DFT-HSE06 predicts that defect complex of an oxygen vacancy and an added hydrogen atom near the a-HfO$_{2}$/a-Al$_{2}$O$_{3}$ heterointerface (5.0 Å into the a-Al$_{2}$O$_{3}$ from interface 1) (remark: one site in one model; not checked against measurements) has an E$_{b}$ (positive if bound) vs. interstitial H 4.6 Å into amorphous Al$_{2}$O$_{3}$, E$_{F}$ at the conduction band minimum of amorphous HfO$_{2}$ of -0.08 eV.